{"compound": "CuLaPd", "space_group": "P-62m, #189", "method": "DFT-r2SCAN", "D_calc [g/cc]": 8.184, "⟨dNN⟩ [Å]": 2.797, "lattice parameter a [Å]": 7.302, "c [Å]": 4.072, "mean distance d_avg of the 12 nearest atoms from the Cu site [Å]": 3.054}
{"compound": "Ti8W", "space_group": "I4/mmm, #139", "method": "DFT-PBEsol", "D_calc [g/cc]": 6.369, "⟨dNN⟩ [Å]": 2.712, "lattice parameter a [Å]": 9.639, "c [Å]": 3.181, "average distance from the Ti site to its first coordination shell [Å]": 2.907}
{"compound": "CaPdMg6", "space_group": "P4/mmm", "method": "DFT-r2SCAN", "D_calc [g/cc]": 2.405, "⟨dNN⟩ [Å]": 2.843, "lattice parameter a [Å]": 4.454, "c [Å]": 10.18, "average distance from the Mg site to its first coordination shell [Å]": 3.024}
{"compound": "RbKNaAgF6", "space_group": "F-43m, #216", "method": "DFT-r2SCAN", "D_calc [g/cc]": 3.935, "⟨dNN⟩ [Å]": 2.276, "lattice parameter a [Å]": 8.543, "mean distance d_avg of the 6 nearest atoms from the Ag site [Å]": 2.075}